Calculated properties

Within HSE06, SiPI in Ima2 is found to have a theoretical direct gap E_g,dir of 1.372 eV.
Cd₄S₃Te in P3m1 was studied in PBEsol, where its lowest optical phonon frequency at Γ (imaginary shown as negative) equals 22.94 cm-1.
BiSbTe₃ in R3m was studied in GW (G0W0@PBE), where its theoretical bandgap energy equals 0.28 eV.
A sheet of TlGaSSe was studied in HSE06 (remark: doubtful), where its ionization energy equals 6.27 eV.